Computed values

According to DFT (r2SCAN), Hf6PtZn5 [Immm] has a nearest neighbours (Hf–Zn) of 2.81 Å and a nearest neighbours (Hf–Pt) of 2.85 Å. According to r2SCAN+rVV10, C3H3AgN2O3S [P21/c] has a nearest neighbours (Ag–O) of 2.36 Å. At the DFT (r2SCAN) level, TiVMnN [I4mm] shows a nearest neighbours (Mn–N) of 1.90 Å, a nearest neighbours (V–N) of 1.99 Å and a nearest neighbours (Ti–N) of 2.14 Å. At the DFT (r2SCAN) level, Al2S3 [C2/m] shows a nearest neighbours (Al–S) of 2.23 Å. At the DFT (r2SCAN) level, Mg3Ir2H12 [Cm] shows a nearest neighbours (Ir–H) of 1.64 Å and a nearest neighbours (Mg–H) of 2.06 Å. According to r2SCAN+rVV10, elpasolite Cs2LiLaCl6 [Fm-3m] has a nearest neighbours (Li–Cl) of 2.55 Å, a nearest neighbours (La–Cl) of 2.76 Å and a nearest neighbours (Cs–Cl) of 3.76 Å. At the DFT (r2SCAN) level, Ba2NpCmO6 [Fm-3m] shows a nearest neighbours (Np–O) of 2.12 Å, a nearest neighbours (Cm–O) of 2.29 Å and a nearest neighbours (Ba–O) of 3.12 Å. According to r2SCAN+U, CuFe(PO4)2 [P21/m] has a nearest neighbours (P–O) of 1.50 Å, a nearest neighbours (Cu–O) of 1.80 Å and a nearest neighbours (Fe–O) of 1.93 Å. According to DFT (r2SCAN), Ca9In4N [I4/m] has a nearest neighbours (Ca–N) of 2.35 Å and a nearest neighbours (Ca–In) of 3.26 Å. At the r2SCAN+rVV10 level, ordered Y2AsTe0.5Se0.5 [P2/m] shows a nearest neighbours (Y–As) of 2.82 Å, a nearest neighbours (Y–Se) of 3.00 Å and a nearest neighbours (Y–Te) of 3.06 Å. According to DFT (r2SCAN), Mg8Au2Ga3 [Cmmm] has a nearest neighbours (Mg–Au) of 2.72 Å and a nearest neighbours (Mg–Ga) of 2.83 Å. According to DFT (r2SCAN), Sr5Ag2F12 [C2/m] has a nearest neighbours (Sr–F) of 2.34 Å and a nearest neighbours (Ag–F) of 2.39 Å. According to DFT (r2SCAN), YScZn [I4mm] has a nearest neighbours (Sc–Zn) of 2.87 Å and a nearest neighbours (Y–Zn) of 3.11 Å. At the DFT (r2SCAN) level, HfZr2Ni2Rh2As4 [Pm] shows a nearest neighbours (Ni–As) of 2.34 Å, a nearest neighbours (Rh–As) of 2.45 Å, a nearest neighbours (Zr–As) of 2.63 Å and a nearest neighbours (Hf–As) of 2.79 Å. According to r2SCAN+rVV10, Sr4RhI3 [P2/c] has a nearest neighbours (Sr–Rh) of 2.83 Å and a nearest neighbours (Sr–I) of 3.32 Å. At the DFT (r2SCAN) level, CaRu2Ga2B [P4/mmm] shows a nearest neighbours (Ru–B) of 2.08 Å, a nearest neighbours (Ru–Ga) of 2.55 Å and a nearest neighbours (Ca–B) of 2.74 Å. At the r2SCAN+rVV10 level, CoAl2Se4 [R-3m] shows a nearest neighbours (Al–Se) of 2.31 Å and a nearest neighbours (Co–Se) of 2.56 Å. At the DFT (r2SCAN) level, SrZrTaIr2 [I-4m2] shows a nearest neighbours (Ta–Ir) of 2.64 Å, a nearest neighbours (Zr–Ir) of 2.64 Å and a nearest neighbours (Sr–Ir) of 3.47 Å. At the r2SCAN+rVV10 level, C10H10CdCl2N2S2 [Fdd2] shows a nearest neighbours (N–H) of 1.03 Å, a nearest neighbours (H–C) of 1.08 Å, a nearest neighbours (N–C) of 1.35 Å, a nearest neighbours (C–S) of 1.72 Å, a nearest neighbours (H–Cl) of 2.20 Å and a nearest neighbours (Cd–Cl) of 2.50 Å. At the DFT (r2SCAN) level, Cu2NpIrO8 [Cmmm] shows a nearest neighbours (Ir–O) of 1.88 Å, a nearest neighbours (Cu–O) of 1.95 Å and a nearest neighbours (Np–O) of 1.95 Å. According to DFT (r2SCAN), Ta3CSb [Cmcm] has a nearest neighbours (Ta–C) of 2.12 Å and a nearest neighbours (Ta–Sb) of 2.86 Å. According to r2SCAN+rVV10, RbCuInBr6 [P1] has a nearest neighbours (Cu–Br) of 2.43 Å, a nearest neighbours (In–Br) of 2.57 Å and a nearest neighbours (Rb–Br) of 3.34 Å. At the r2SCAN+U level, RaCuFeF7 [C2] shows a nearest neighbours (Cu–F) of 1.84 Å, a nearest neighbours (Fe–F) of 1.88 Å and a nearest neighbours (Ra–F) of 2.75 Å. At the r2SCAN+U level, Ba3Fe2ScO8 [P2/c] shows a nearest neighbours (Fe–O) of 1.78 Å, a nearest neighbours (Sc–O) of 2.10 Å and a nearest neighbours (Ba–O) of 2.49 Å. At the r2SCAN+rVV10 level, BiPtTe [Pmn21] shows a nearest neighbours (Pt–Te) of 2.70 Å and a nearest neighbours (Bi–Pt) of 2.77 Å. According to r2SCAN+rVV10, TlGaZrCl6 [P-31c] has a nearest neighbours (Zr–Cl) of 2.48 Å, a nearest neighbours (Ga–Cl) of 2.93 Å and a nearest neighbours (Tl–Cl) of 3.14 Å. At the DFT (r2SCAN) level, FeNi5Pt6 [Immm] shows a nearest neighbours (Ni–Pt) of 2.61 Å and a nearest neighbours (Fe–Pt) of 2.62 Å. At the DFT (r2SCAN) level, TaCoAl5 [P4/mmm] shows a nearest neighbours (Co–Al) of 2.40 Å, a nearest neighbours (Al–Al) of 2.60 Å and a nearest neighbours (Ta–Al) of 2.81 Å. At the DFT (r2SCAN) level, Mg3Rh2Ag [P4/mmm] shows a nearest neighbours (Mg–Rh) of 2.64 Å and a nearest neighbours (Mg–Ag) of 2.85 Å. According to DFT (r2SCAN), CdTi4ON2 [P-6m2] has a nearest neighbours (Ti–N) of 2.05 Å, a nearest neighbours (Ti–O) of 2.23 Å and a nearest neighbours (Cd–Ti) of 3.00 Å. At the r2SCAN+U+rVV10 level, KMgCrBr6 [P-31c] shows a nearest neighbours (Cr–Br) of 2.52 Å, a nearest neighbours (Mg–Br) of 2.65 Å and a nearest neighbours (K–Br) of 3.21 Å. According to DFT (r2SCAN), CeNi9Ge4 [I4/mcm] has a nearest neighbours (Ni–Ge) of 2.36 Å, a nearest neighbours (Ni–Ni) of 2.39 Å and a nearest neighbours (Ce–Ni) of 3.22 Å.